Simulation summary

Crystal, Symmetry, System, Theory, Remark, Result
TmPr₃O₆, R3̄, "U: 5, valence: 3, element: Pr", "r²SCAN+U, with Pr³⁺ and U = 5 eV", with that U on Pr alone, r2SCAN+U energy of the highest occupied 4f state -1.0 eV; bottom of the unoccupied 4f states (r2SCAN+U) 4.8 eV
inverse perovskite PbEu₃O, -, "U: 5, valence: 2", "r²SCAN+U, with Eu²⁺ and U = 5 eV", -, r2SCAN+U energy of the highest occupied 4f state -1.8 eV; bottom of the unoccupied 4f states (r2SCAN+U) 8.6 eV
SmNbO4, C2/c, "U: 5, valence: 3", "r²SCAN+U, with Sm³⁺ and U = 5 eV", -, r2SCAN+U energy of the highest occupied 4f state -2.6 eV; bottom of the unoccupied 4f states (r2SCAN+U) 3.4 eV
NaSmSe2, R-3m, "U: 5, valence: 3", "r²SCAN+U, with Sm³⁺ and U = 5 eV", -, r2SCAN+U energy of the highest occupied 4f state -4.9 eV
Gd₂GeO₅, P2₁/c, "U: 5, valence: 3", "r²SCAN+U, with Gd³⁺ and U = 5 eV", -, r2SCAN+U energy of the highest occupied 4f state -4.8 eV; bottom of the unoccupied 4f states (r2SCAN+U) 7.0 eV
NdNaO₂, I4₁/amd, "U: 5, valence: 3", "r²SCAN+U, with Nd³⁺ and U = 5 eV", -, r2SCAN+U energy of the highest occupied 4f state -1.8 eV; bottom of the unoccupied 4f states (r2SCAN+U) 5.0 eV